Simulation summary

| formula | method | remark | BDE at 0 K [eV] |
|---|---|---|---|
| cleavage of the NHI–H bond in gas-phase NH2I | ωB97M-V//ωB97X-D3(BJ) | not checked against measurements | 4.06 |